Computed values

With r2SCAN, we obtain for CmCdO2 [P4/mmm, #123] (remark: doubtful: the cell and its end members may not have kept one structure) an energy of mixing from CmO and CdO in the Fm-3m structure of -39.19 meV/atom.